Calculated properties

compound; symmetry; method; remark; result
Cu(BF4)F; P4/n; HSE06; -; calculated min. direct gap 4.98 eV
Cs4TlBr6; R-3; r²SCAN+rVV10; -; "calculated min. direct gap 0.95 eV; calculated E_g^SOC 0.79 eV"
ReHgK2Cl8; P2/m; HSE06; -; calculated min. direct gap 2.86 eV
TaUKO6; Imma; HSE06; -; "calculated min. direct gap 3.62 eV; calculated E_g^SOC 3.17 eV; calculated min. direct gap (incl. SOC) 3.20 eV"
AgBa2O3; Immm; HSE06; -; calculated min. direct gap 1.31 eV
C13H11FeN2O9; P-1; r²SCAN+rVV10; -; calculated min. direct gap 1.93 eV
CeCm(PO4)2; I-4m2; r²SCAN+U; -; "calculated min. direct gap 1.94 eV; calculated E_g^SOC 1.91 eV"
SnDyCsBr6; P312; HSE06; 4f levels left out; "calculated min. direct gap 4.18 eV; calculated E_g^SOC 3.95 eV; calculated min. direct gap (incl. SOC) 3.95 eV"